At the transition-state theory on r²SCAN-D4//PBE0-D3(BJ) level, the gas-phase reaction TiCl3(OtBu) → TiCl3(OH) + Me2C=CH2 (remark: not checked against measurements) shows a common logarithm of the unimolecular rate coefficient in the high-pressure limit (s⁻¹), 300 °C of -0.2 and a common logarithm of the unimolecular rate coefficient in the high-pressure limit (s⁻¹), 400 °C of 2.0.

At the transition-state theory on ωB97M(2)//PBE0-D3(BJ) level, the gas-phase reaction AlH2Me → AlH + CH4 (remark: not checked against measurements) shows a common logarithm of the unimolecular rate coefficient in the high-pressure limit (s⁻¹), 200 °C of -22.1, a common logarithm of the unimolecular rate coefficient in the high-pressure limit (s⁻¹), 300 °C of -15.8 and a common logarithm of the unimolecular rate coefficient in the high-pressure limit (s⁻¹), 400 °C of -11.4.

At the transition-state theory on PBE0-D3(BJ) level, the gas-phase reaction GaH2Me → GaH + CH4 (remark: not checked against measurements) shows a common logarithm of the unimolecular rate coefficient in the high-pressure limit (s⁻¹), 200 °C of -15.0, a common logarithm of the unimolecular rate coefficient in the high-pressure limit (s⁻¹), 300 °C of -10.0 and a common logarithm of the unimolecular rate coefficient in the high-pressure limit (s⁻¹), 400 °C of -6.4.